MS0 gives MgIn$_{2}$P$_{2}$(10-10) surface (#194) (thickness t = 13.6 Å) (remark: doubtful: it includes the strain energy of another functional's geometry) a surface formation energy of 1.14 J m⁻².

TM predicts that ZrTi$_{2}$V$_{2}$N$_{5}$(110) surface (#139) (thickness t = 8.5 Å) (remark: doubtful: it includes the strain energy of another functional's geometry) has a surface formation energy of 1.38 J m⁻².

PBEsol predicts that the (110) surface of InAl5 (P4/mmm) (4.2 Å film) has a surface formation energy of 0.94 J m⁻².

r²SCAN gives the (001) surface of RhSn4 (I41/acd) (5.8 Å film) a surface formation energy of 0.55 J m⁻².

BEEF-vdW predicts that YFe$_{4}$Sn$_{6}$(001) surface (#121) (thickness t = 9.4 Å) (remark: doubtful: it includes the strain energy of another functional's geometry) has a surface formation energy of 0.77 J m⁻².

HSE12s predicts that CsH$_{2}$N(010) surface (#11) (thickness t = 10.4 Å) (remark: doubtful: it includes the strain energy of another functional's geometry) has a surface formation energy of 0.13 J m⁻².

r²SCAN gives Sc$_{2}$Mo$_{2}$C$_{3}$(001) surface (#12) (thickness t = 15.5 Å) a surface formation energy of 2.08 J m⁻².

EAM (force field) gives Co$_{2}$PdNi(11-20) surface (#187) (thickness t = 5.1 Å) a surface formation energy of 1.94 J m⁻².

PBEsol+SOC gives Co$_{2}$Si$_{3}$(0001) surface (#164) (thickness t = 13.9 Å) (remark: doubtful: it includes the strain energy of another functional's geometry) a surface formation energy of 1.73 J m⁻².

HISS gives IrRhCoNi(11-20) surface (#160) (thickness t = 7.9 Å) (remark: doubtful: it includes the strain energy of another functional's geometry) a surface formation energy of 1.97 J m⁻².

HSEsol predicts that KRuPb$_{2}$O$_{6}$(010) surface (#14) (thickness t = 9.4 Å) (remark: doubtful: it includes the strain energy of another functional's geometry) has a surface formation energy of 0.17 J m⁻².

r²SCAN gives MgZrO$_{3}$(11-20) surface (#148) (thickness t = 8.0 Å) a surface formation energy of 1.66 J m⁻².

r²SCAN gives Cr$_{3}$C$_{2}$(0001) surface (#167) (thickness t = 9.1 Å) a surface formation energy of 2.87 J m⁻².

HISS gives NiCu$_{2}$Al(11-20) surface (#160) (thickness t = 6.5 Å) (remark: doubtful: it includes the strain energy of another functional's geometry) a surface formation energy of 1.55 J m⁻².

r²SCAN gives MgHf$_{2}$Ir$_{3}$(101) surface (#123) (thickness t = 15.0 Å) a surface formation energy of 2.40 J m⁻².

PBEsol predicts that WMoCr(11-20) surface (#156) (thickness t = 4.3 Å) has a surface formation energy of 3.21 J m⁻².

MACE-MPA-0 (machine-learned potential) predicts that NaCl-type SnSe(110) surface (thickness t = 12.6 Å) has a surface formation energy of 0.18 J m⁻².

HSE06 gives ScCoNiGe$_{2}$(100) surface (#119) (thickness t = 5.7 Å) (remark: doubtful: it includes the strain energy of another functional's geometry) a surface formation energy of 1.95 J m⁻².

r2SCAN+D3(BJ) gives the (010) surface of MgZn3S4 (Cm) (9.6 Å film) (remark: doubtful: it includes the strain energy of another functional's geometry) a surface formation energy of 0.66 J m⁻².

MS0 predicts that the (10-10) surface of NiCuAl4 (P-3m1) (4.9 Å film) (remark: doubtful: it includes the strain energy of another functional's geometry) has a surface formation energy of 1.17 J m⁻².

optB88-vdW gives Ba$_{3}$LaAg$_{4}$(110) surface (#123) (thickness t = 11.1 Å) (remark: doubtful: it includes the strain energy of another functional's geometry) a surface formation energy of 0.76 J m⁻².

PBEsol gives Mg$_{2}$SSe(110) surface (#122) (thickness t = 6.1 Å) a surface formation energy of 0.59 J m⁻².

PBEsol gives the (110) surface of RuCo2Ni2Al5 (P4mm) (4.1 Å film) a surface formation energy of 2.25 J m⁻².

HSE06 gives the (010) surface of Sc2ZrNiAu2Al3 (Amm2) (12.5 Å film) (remark: doubtful: it includes the strain energy of another functional's geometry) a surface formation energy of 1.75 J m⁻².

HSE06 gives the (100) surface of Ir4Ni (I4/m) (6.0 Å film) (remark: doubtful: it includes the strain energy of another functional's geometry) a surface formation energy of 3.53 J m⁻².

r2SCAN+D4+SOC gives BaLaBi(100) surface (#139) (thickness t = 4.9 Å) (remark: doubtful: it includes the strain energy of another functional's geometry) a surface formation energy of 0.65 J m⁻².

PET-MAD-S 1.6 (machine-learned potential) predicts that Nb$_{2}$W$_{3}$Mo$_{4}$(10-10) surface (#164) (thickness t = 7.7 Å) has a surface formation energy of 3.33 J m⁻².

r2SCAN+rVV10 gives Hf$_{2}$Sb(001) surface (#139) (thickness t = 9.4 Å) (remark: doubtful: it includes the strain energy of another functional's geometry) a surface formation energy of 2.73 J m⁻².

PBEsol predicts that Ga$_{2}$Sn$_{2}$Bi(100) surface (#127) (thickness t = 8.5 Å) has a surface formation energy of 0.46 J m⁻².

HSE06 predicts that La$_{4}$Zn$_{3}$Ga(11-20) surface (#166) (thickness t = 13.1 Å) (remark: doubtful: it includes the strain energy of another functional's geometry) has a surface formation energy of 0.82 J m⁻².

HSE06 gives Mn$_{2}$Fe$_{5}$(100) surface (#2) (thickness t = 8.7 Å) (remark: doubtful: it includes the strain energy of another functional's geometry) a surface formation energy of 1.92 J m⁻².

SevenNet-0 (machine-learned potential) gives Zn$_{2}$SnGeAs$_{4}$(100) surface (#82) (thickness t = 14.4 Å) a surface formation energy of 0.54 J m⁻².